[HSE06 on r2SCAN geometries] amorphous phase of InGaZnO4 (270 K/ps quench), O atom (bonded to 1 In, 1 Ga and 1 Zn; 2.59 Å from the defect) at an O vacancy holding one H (charge -1; as H on metal; the missing O was bonded to 1 In, 1 Ga and 2 Zn; nearest metals Ga at 1.9 Å, Zn at 2.1 Å, In at 2.3 Å, Ga at 2.4 Å and Zn at 2.5 Å) (remark: such values missed their lab check; a learned potential made the glass; metals trap two of the electrons, and in HSE06 such forms are almost never as stable as charge +1): quadrupole coupling C_Q of ¹⁷O = 5.08 MHz